First-principles data

DFT (r2SCAN) predicts that LaMg2Sr [P4/mmm] has an interband contribution to ε2 at 0.5 eV of 58, an interband contribution to ε2 at 0.75 eV of 42, an interband contribution to ε2 at 1 eV of 29, an interband contribution to ε2 at 1.25 eV of 23, an interband contribution to ε2 at 1.5 eV of 21 and an interband contribution to ε2 at 2 eV of 13.
DFT (r2SCAN) gives AcOsAl4Si2 [P4/mmm] an ε1 at 633 nm of 6.6 and an Im(ε) at 633 nm of 18.
DFT (r2SCAN) gives BaCa3Zn [P21/m] a density of states at the Fermi energy of 0.92 per eV per atom.
DFT (r2SCAN) gives CdIr2O6 [P-31m] a ΔE to next VB (same spin) of 0.00 eV.
DFT (r2SCAN) predicts that IrPd3Ge4 [Pm] has an elastic stiffness constant C11 of 233 GPa, an elastic stiffness constant C12 of 130 GPa, an elastic stiffness constant C13 of 105 GPa, an elastic stiffness constant C22 of 186 GPa, an elastic stiffness constant C23 of 124 GPa and an elastic stiffness constant C33 of 225 GPa.
r2SCAN+rVV10 shifted to the HSE06 gap predicts that C12H8FeMoN2O4 [P2_1/m] has a calculated absorption edge offset above Eg of 0.04 eV, an energy at which direct absorption first reaches 10 per micrometre of 1.73 eV, a coefficient of direct absorption for 589 nm light of 15 per μm and a theoretical maximum power conversion efficiency of a 0.5 μm thick solar cell from direct absorption of 27.8 %.
DFT (r2SCAN) gives MnSb2Ti4 [I4/mcm] a nearest-neighbour Mn–Mn distance of 2.49 Å, a Ti–Mn nearest-neighbor distance of 2.58 Å and a Ti–Sb nearest-neighbor distance of 2.84 Å.
DFT (r2SCAN) gives CaCo4Ga2La2 [C2/m] a formation enthalpy of -0.21 eV per atom.
DFT (r2SCAN) gives Ge4MgSc4 [Pnma] a mean net atomic charge of Sc from Bader analysis of 1.49 e, a mean net atomic charge of Mg from Bader analysis of 1.57 e and a mean net atomic charge of Ge from Bader analysis of -1.88 e.
hybrid DFT (HSE06) gives FeLi8O6 [P-1] a largest sphere-integrated Fe moment magnitude of 3.36 μ_B and a largest sphere-integrated O moment magnitude of 0.12 μ_B.
DFT (r2SCAN) gives terlinguaite (ClHg2O) a mean net atomic charge of Hg from Bader analysis of 0.78 e, a mean net atomic charge of O from Bader analysis of -0.97 e and a mean net atomic charge of Cl from Bader analysis of -0.58 e.
DFT (r2SCAN) gives CuSr2 [C2/m] a nearest-neighbour Cu–Cu distance of 2.47 Å and a Sr–Cu nearest-neighbor distance of 3.13 Å.